When the gas-phase dissociative ionization e⁻ + WOI → WO⁺ + I + 2 e⁻ is calculated with ωB97M-V//ωB97X-D3(BJ) (remark: not checked against measurements), the thermodynamic threshold energy at 0 K is 11.00 eV. We ran B2GP-PLYP-D3(BJ)//ωB97X-D3(BJ) on dissociative electron attachment to gas-phase AlFI yielding AlI⁻ + F (remark: not checked against measurements) and found that its thermodynamic threshold energy at 0 K is 4.28 eV. We ran ωB97M-V//ωB97X-D3(BJ) on the gas-phase dissociative ionization e⁻ + GeH2(PH3) → GeH(PH3)⁺ + H + 2 e⁻ (remark: not checked against measurements) and found that its thermodynamic threshold energy at 0 K is 9.60 eV. We ran B2GP-PLYP-D3(BJ)//ωB97X-D3(BJ) on the gas-phase dissociative ionization e⁻ + InMe(NMe2) → In(NMe2)⁺ + CH3 + 2 e⁻ (remark: not checked against measurements) and found that its thermodynamic threshold energy at 0 K is 7.55 eV. We ran CCSD(T)//ωB97X-D3(BJ) on the gas-phase dissociative electron attachment e⁻ + Zr(NH2)2(NMe2) → Zr(NH2)2⁻ + NMe2 (remark: not checked against measurements) and found that its thermodynamic threshold energy at 0 K is 3.49 eV. We ran CCSD(T)//ωB97X-D3(BJ) on the gas-phase dissociative ionization e⁻ + GeH2(C2H4) → GeH(C2H4)⁺ + H + 2 e⁻ (remark: not checked against measurements) and found that its thermodynamic threshold energy at 0 K is 9.84 eV. We ran ωB97M-V//ωB97X-D3(BJ) on the gas-phase dissociative ionization e⁻ + Zr(OH)3 → Zr(OH)2 + OH⁺ + 2 e⁻ (remark: not checked against measurements; a ground state's spin is unsure) and found that its thermodynamic threshold energy at 0 K is 18.72 eV. When the gas-phase dissociative electron attachment e⁻ + GeMe2(SiH3) → GeMe(SiH3) + CH3⁻ is calculated with r²SCAN-D4//ωB97X-D3(BJ) (remark: not checked against measurements), the thermodynamic threshold energy at 0 K is 2.39 eV. We ran B2GP-PLYP-D3(BJ)//ωB97X-D3(BJ) on the gas-phase DEA pathway of SnCl3(NC4H8) with SnCl3⁻ as the ionic fragment and NC4H8 as the neutral fragment (ligand: pyrrolidino) (remark: not checked against measurements) and found that its thermodynamic threshold energy at 0 K is -1.58 eV. We ran r²SCAN-D4//ωB97X-D3(BJ) on Cl⁻ formation from gaseous RuCl2(NH2) by electron-induced ion-pair dissociation, leaving RuCl(NH2)⁺ (remark: not checked against measurements) and found that its thermodynamic threshold energy at 0 K is 7.99 eV. When the gas-phase ion-pair formation e⁻ + ZnH(tBu) → Zn(tBu)⁺ + H⁻ + e⁻ is calculated with B2GP-PLYP-D3(BJ)//ωB97X-D3(BJ) (remark: not checked against measurements), the thermodynamic threshold energy at 0 K is 9.10 eV. When Cl⁻ formation from gaseous TeOCl2 by electron-induced ion-pair dissociation, leaving TeOCl⁺ is calculated with PBE0-D3(BJ)//ωB97X-D3(BJ) (remark: not checked against measurements), the thermodynamic threshold energy at 0 K is 8.34 eV. We ran r²SCAN-D4//ωB97X-D3(BJ) on the electron-induced fragmentation of gas-phase SiO into O⁺, a neutral silicon atom and 2 outgoing electrons (remark: not checked against measurements) and found that its thermodynamic threshold energy at 0 K is 21.73 eV. When the gas-phase dissociative ionization e⁻ + SiH2(OSiMe3) → SiH2 + OSiMe3⁺ (rearranged) + 2 e⁻ is calculated with ωB97M-V//ωB97X-D3(BJ) (remark: not checked against measurements), the thermodynamic threshold energy at 0 K is 10.30 eV. We ran CCSD(T)//ωB97X-D3(BJ) on H⁻ formation from gaseous NH2Cl by electron-induced ion-pair dissociation, leaving NHCl⁺ (remark: not checked against measurements; a ground state's spin is unsure) and found that its thermodynamic threshold energy at 0 K is 13.67 eV. When the gas-phase ion-pair formation e⁻ + GeCl3(NHtBu) → GeCl2(NHtBu)⁺ + Cl⁻ + e⁻ is calculated with B2GP-PLYP-D3(BJ)//ωB97X-D3(BJ) (remark: not checked against measurements), the thermodynamic threshold energy at 0 K is 7.55 eV. We ran r²SCAN-D4//ωB97X-D3(BJ) on F⁻ formation from gaseous C2F3I by electron-induced ion-pair dissociation, leaving CF2CI⁺ (parent molecule: trifluoroiodoethylene) (remark: not checked against measurements) and found that its thermodynamic threshold energy at 0 K is 10.37 eV. We ran PBE0-D3(BJ)//ωB97X-D3(BJ) on the gas-phase dissociative electron attachment e⁻ + SiCl3(dmp) → SiCl3 + dmp⁻ (dmp: 3-dimethylaminopropyl) (remark: not checked against measurements) and found that its thermodynamic threshold energy at 0 K is 3.89 eV. We ran r²SCAN-D4//ωB97X-D3(BJ) on the gas-phase dissociative ionization e⁻ + GeH(OMe)2 → Ge(OMe)2 + H⁺ + 2 e⁻ (remark: not checked against measurements) and found that its thermodynamic threshold energy at 0 K is 14.82 eV. When the reaction VOBr(g) + e⁻ → VO(g) + Br⁻(g) is calculated with ωB97M-V//ωB97X-D3(BJ) (remark: not checked against measurements), the thermodynamic threshold energy at 0 K is 0.60 eV. We ran B2GP-PLYP-D3(BJ)//ωB97X-D3(BJ) on the gas-phase dipolar dissociation e⁻ + Nb(SiH3)Cl4 → NbCl4⁻ + SiH3⁺ + e⁻ (remark: not checked against measurements) and found that its thermodynamic threshold energy at 0 K is 7.07 eV. When the gas-phase dissociative ionization e⁻ + Ru(NH3) → Ru + NH3⁺ + 2 e⁻ is calculated with CCSD(T)//ωB97X-D3(BJ) (remark: not checked against measurements; a ground state's spin is unsure; an atom's spin-orbit lowering may be too small), the thermodynamic threshold energy at 0 K is 10.53 eV. When F⁻ formation from gaseous AsFCl2 by electron-induced ion-pair dissociation, leaving AsCl2⁺ is calculated with B2GP-PLYP-D3(BJ)//ωB97X-D3(BJ) (remark: not checked against measurements), the thermodynamic threshold energy at 0 K is 9.73 eV. When the gas-phase ion-pair formation e⁻ + SiH3(OtBu) → SiH2(OtBu)⁺ + H⁻ + e⁻ is calculated with PBE0-D3(BJ)//ωB97X-D3(BJ) (remark: not checked against measurements), the thermodynamic threshold energy at 0 K is 9.86 eV.